Compound & Space group & System & Functional & Remark & Result \\
\hline
monoclinic hafnium dioxide & No. 14 & carbon incorporated on the oxygen sublattice complexed with sulfur incorporated on the oxygen sublattice, charge -2, at a 4-fold site of O and a 3-fold site of O, C1 symmetry, atom: the defect's C, with 4 Hf and 1 O as neighbours & r2SCAN meta-GGA & - & highest local vibrational mode (LVM) frequency with only this atom allowed to move 822 cm-1; single-atom vibrational frequency along the axis of intermediate stiffness with all other atoms frozen 677 cm-1; lowest principal Einstein frequency of the atom with the rest of the lattice held fixed 635 cm-1 \\
wurtzite aluminium nitride & No. 186 & beryllium incorporated on the aluminum sublattice complexed with carbon incorporated on the nitrogen sublattice, charge 0, C3v symmetry, atom: the defect's C, with 3 Al as neighbours & r2SCAN meta-GGA & - & highest local vibrational mode (LVM) frequency with only this atom allowed to move 722 cm-1; single-atom vibrational frequency along the axis of intermediate stiffness with all other atoms frozen 721 cm-1; lowest principal Einstein frequency of the atom with the rest of the lattice held fixed 412 cm-1 \\
diamond cubic elemental silicon & - & carbon on a lattice site complexed with gallium on a lattice site, charge -1, C3v symmetry, atom: the defect's C, with 3 Si and 1 Ga as neighbours & r2SCAN meta-GGA & - & highest local vibrational mode (LVM) frequency with only this atom allowed to move 596 cm-1; single-atom vibrational frequency along the axis of intermediate stiffness with all other atoms frozen 591 cm-1; lowest principal Einstein frequency of the atom with the rest of the lattice held fixed 503 cm-1 \\
quartz (silicon(IV) oxide) & No. 154 & fluorine incorporated on the oxygen sublattice complexed with a silicon vacancy defect, charge 0, C1 symmetry, atom: the defect's F, with 1 Si as neighbours & r2SCAN meta-GGA & - & highest local vibrational mode (LVM) frequency with only this atom allowed to move 747 cm-1; single-atom vibrational frequency along the axis of intermediate stiffness with all other atoms frozen 235 cm-1; lowest principal Einstein frequency of the atom with the rest of the lattice held fixed 210 cm-1 \\
beta-Si3N4 & P63/m & O on N's site next to a vacancy of N, charge -1, Cs symmetry, atom: the defect's O, with 2 Si as neighbours & RPBE at r²SCAN's lattice & - & highest local vibrational mode (LVM) frequency with only this atom allowed to move 828 cm-1 \\
4H-carborundum & - & silicon vacancy defect complexed with the hydrogen interstitial, 4H polytype, charge -1, C3v symmetry, atom: the defect's H, with 1 C as neighbours & r2SCAN meta-GGA & the ground state's spin is unsure & highest local vibrational mode (LVM) frequency with only this atom allowed to move 2912 cm-1; single-atom vibrational frequency along the axis of intermediate stiffness with all other atoms frozen 964 cm-1; lowest principal Einstein frequency of the atom with the rest of the lattice held fixed 957 cm-1 \\
monoclinic ZrO2 & P21/c & C on O's site next to C on O's site, charge 0, at a 4-fold site of O and a 3-fold site of O, C1 symmetry, atom: one of the defect's two C, with 1 C, 4 Zr and 1 O as neighbours & r2SCAN meta-GGA & - & highest local vibrational mode (LVM) frequency with only this atom allowed to move 983 cm-1; single-atom vibrational frequency along the axis of intermediate stiffness with all other atoms frozen 731 cm-1; lowest principal Einstein frequency of the atom with the rest of the lattice held fixed 466 cm-1 \\
2H-molybdenum(IV) sulfide & - & phosphorus incorporated on the sulfur sublattice complexed with the hydrogen interstitial, 2H polytype, at the measured lattice, charge 0, C3v symmetry, atom: the defect's H, with 1 P as neighbours & r2SCAN meta-GGA & - & highest local vibrational mode (LVM) frequency with only this atom allowed to move 2446 cm-1; single-atom vibrational frequency along the axis of intermediate stiffness with all other atoms frozen 572 cm-1; lowest principal Einstein frequency of the atom with the rest of the lattice held fixed 570 cm-1 \\
α-Al2O3 & R-3c & interstitial O, charge -2, C2 symmetry, atom: the defect's O, with 4 Al and 3 O as neighbours & r2SCAN meta-GGA & - & highest local vibrational mode (LVM) frequency with only this atom allowed to move 761 cm-1; single-atom vibrational frequency along the axis of intermediate stiffness with all other atoms frozen 592 cm-1; lowest principal Einstein frequency of the atom with the rest of the lattice held fixed 556 cm-1 \\
diamond-cubic germanium & No. 227 & germanium vacancy complexed with the hydrogen interstitial, at the measured lattice, charge -3, C3v symmetry, atom: the defect's H, with 1 Ge as neighbours & r2SCAN meta-GGA & the cell may be too small & highest local vibrational mode (LVM) frequency with only this atom allowed to move 2004 cm-1; single-atom vibrational frequency along the axis of intermediate stiffness with all other atoms frozen 443 cm-1; lowest principal Einstein frequency of the atom with the rest of the lattice held fixed 436 cm-1 \\
bixbyite indium sesquioxide & - & carbon incorporated on the oxygen sublattice complexed with an oxygen vacancy defect, charge 0, C1 symmetry, atom: the defect's C, with 4 In as neighbours & r2SCAN meta-GGA & the defect has a further local mode, which wasn't calculated & highest local vibrational mode (LVM) frequency with only this atom allowed to move 717 cm-1; single-atom vibrational frequency along the axis of intermediate stiffness with all other atoms frozen 600 cm-1; lowest principal Einstein frequency of the atom with the rest of the lattice held fixed 504 cm-1 \\
orthorhombic Si$_2$N$_2$O (disilicon dinitride oxide) & No. 36 & oxygen antisite on the nitrogen site, charge -1, C1 symmetry, atom: the defect's O, with 2 Si as neighbours & PBEsol at r²SCAN's lattice & - & highest local vibrational mode (LVM) frequency with only this atom allowed to move 925 cm-1 \\